{"formula": "diamond cubic Si", "sg": "Fd-3m", "case": "vacancy of Si next to a vacancy of Si, charge +1, spin 1/2, about C2h symmetry, nucleus: Si with 4 Si at 2.36 Å, 5.88 Å from the atom with the most spin, mean of 2 alike", "xc": "r2SCAN on HSE06 geometries", "remark": "the ground state is unsure; not the lowest state that a search found", "net spin on the atom (in its Voronoi cell) [electrons]": 0.009}
{"formula": "4H-SiC", "case": "As(Si)-N(i), 4H polytype, charge +1, spin 1/2, on the quasi-cubic site of Si, about C1 symmetry, nucleus: Si with 4 C at 1.80 to 1.88 Å, 1.8 Å from the atom with the most spin", "xc": "r2SCAN on HSE06 geometries", "net spin on the atom (in its Voronoi cell) [electrons]": 0.002}